Computed values

r2SCAN on r2SCAN+rVV10 geometries predicts that an N atom (in C6H18N3Zr; bonded to 2 C and Zr; one of 3 alike) of the adsorbed product of the step O-H* + Zr(NMe2)4 → O-Zr(NMe2)3* + HNMe2 on Ge(100)-(2×1) with every dimer capped by one OH and one H, the OH groups aligned on one side of the row (surface coverage 0.78 nm⁻²) (remark: the product may have lower forms) has a Bader charge on N in the ground state of -1.31 e, a Q_Bader of N (final state, incl. core-hole charge) of -1.21 e, an increase in the adsorbate's Bader electron population with the core hole (an overestimate of the charge transfer) of 0.15 and a full span of initial-state N 1s XPS shifts within the set of like atoms (highest − lowest) of 0.09 eV.
r2SCAN on r2SCAN+rVV10 geometries gives an N atom (bonded to 2 H, and to Ti of the surface) of intact adsorbed NH2 on NH-terminated TiN(111) (1 ML of NH on the sites of the next N layer) (surface coverage 1.08 nm⁻²) (remark: an idealized termination; at best metastable, as a reacted form is lower; a bond of the surface opens) a Bader charge on N in the ground state of -1.39 e.
r2SCAN on r2SCAN+rVV10 geometries gives an N atom (in CH3N; bonded to C, and to 3 Co of the surface) of the adsorbed product of the step NMe2* → NMe* + CH3* (earlier: NMe2 is adsorbed alone) on clean (0001) surface of cobalt (surface coverage 1.19 nm⁻²) (remark: the product may have lower forms) a Bader charge on N in the ground state of -1.15 e, a Q_Bader of N (final state, incl. core-hole charge) of -1.15 e, a N local magnetic moment (spin part, ground state) of 0.16 μ_B, a N local magnetic moment (spin part, with core hole) of 0.12 μ_B and an increase in the adsorbate's Bader electron population with the core hole (an overestimate of the charge transfer) of 0.88.
r2SCAN on r2SCAN+rVV10 geometries gives an N atom (bonded to 2 N, and to Ti of the surface) of intact adsorbed benzotriazole on bare, unpassivated (101) surface of the anatase polymorph of TiO2 (surface coverage 0.86 nm⁻²) a Bader charge on N in the ground state of -0.21 e, a Q_Bader of N (final state, incl. core-hole charge) of -0.45 e and an increase in the adsorbate's Bader electron population with the core hole (an overestimate of the charge transfer) of 0.13.
r²SCAN gives a complex of interstitial O and a Hf-on-Si substitution in β-trisilicon tetranitride (q = -2) a Q_N (Bader, single atom at r = 2.1 Å from the defect centre) of -2.13 e, a N Bader charge (mean of 2 atoms, 2.3 Å from defect centre) of -2.14 e, a Q_Si (Bader, single atom at r = 2.4 Å from the defect centre) of 3.10 e, a Q_N (Bader, single atom at r = 2.6 Å from the defect centre) of -2.29 e, a Si Bader charge (mean of 2 atoms, 2.8 Å from defect centre) of 3.08 e and a Si Bader charge (mean of 2 atoms, 3.0 Å from defect centre) of 3.08 e.
r²SCAN gives a complex of an Al monovacancy and an Y-on-Al substitution in AlN (aluminium nitride) (q = -3) a Q_N (Bader, single atom at r = 3.0 Å from the defect centre) of -2.33 e, a Q_Al (Bader, single atom at r = 3.3 Å from the defect centre) of 2.39 e, a Q_Al (Bader, single atom at r = 3.4 Å from the defect centre) of 2.39 e, a Q_N (Bader, single atom at r = 3.6 Å from the defect centre) of -2.33 e, a Q_Al (Bader, single atom at r = 3.9 Å from the defect centre) of 2.40 e and an Al Bader charge (mean of 2 atoms, 4.1 Å from defect centre) of 2.39 e.
r2SCAN on r2SCAN+rVV10 geometries predicts that an N atom (bonded to 2 H and N, and to Ta of the surface; one of 2 alike) of intact adsorbed N2H4 on distorted form of the adsorbate-free c-TaN(100) surface (surface coverage 0.65 nm⁻²) (remark: the thin slab distorts; the surface is metastable, as it has a lower form) has a Bader charge on N in the ground state of -0.85 e, a Q_Bader of N (final state, incl. core-hole charge) of -1.12 e and an increase in the adsorbate's Bader electron population with the core hole (an overestimate of the charge transfer) of 0.92.
r²SCAN predicts that a complex of a N antisite on the B site and a Mg-on-B substitution in h-boron nitride in P63/mmc, hexagonal (using measured cell parameters, net charge -1) has a Q_N (Bader, single atom at r = 3.0 Å from the defect centre) of -1.53 e, a B Bader charge (mean of 2 atoms, 3.1 Å from defect centre) of 2.21 e, a Q_N (Bader, single atom at r = 3.2 Å from the defect centre) of -2.28 e, a Q_B (Bader, single atom at r = 3.4 Å from the defect centre) of 2.21 e, a Q_B (Bader, single atom at r = 3.5 Å from the defect centre) of 2.21 e and a Q_B (Bader, single atom at r = 3.6 Å from the defect centre) of 2.21 e.
r²SCAN predicts that an N atom (bonded to 4 Ti at 1.95 to 2.08 Å; 2.2 Å from the defect's centre; in the electrode's outer plane) at a Ti vacancy (in the electrode's outer plane) in a stack of TiN(001)–amorphous SiO2–TiN(001) junction with O added at an areal density of 1.7 nm⁻² (remark: one small model of the interface) has a Bader charge on N in the ground state of -1.56 e.
r2SCAN on r2SCAN+rVV10 geometries predicts that an N atom (in C4H12N2Zr; bonded to 2 C and Zr) of the adsorbed product of the step O-H* + O-Zr(NMe2)3* → (O)2Zr(NMe2)2* + HNMe2 (earlier: Zr(NMe2)4 binds at O-H and loses NMe2 as HNMe2) on non-crystalline InGaZnO4 carrying 6.9 OH per nm² of surface (surface coverage 0.86 nm⁻²) (remark: one small patch, and a learned potential made the glass; the surface is metastable, as it has a lower form; the product may have lower forms) has a Bader charge on N in the ground state of -1.31 e, a Q_Bader of N (final state, incl. core-hole charge) of -1.21 e and an increase in the adsorbate's Bader electron population with the core hole (an overestimate of the charge transfer) of 0.26.
r2SCAN on r2SCAN+rVV10 geometries predicts that a surface N atom (bonded to 3 Ga, and to C of the adsorbate; 0.1 Å above the adsorbate-free surface's top heavy atom) beside intact adsorbed hexafluoroacetylacetone (enol) on clean GaN(10-10) surface (surface coverage 1.01 nm⁻²) (remark: at best metastable, as a reacted form is lower) has a Bader charge on N in the ground state of -1.39 e and a Q_Bader of N (final state, incl. core-hole charge) of -1.23 e.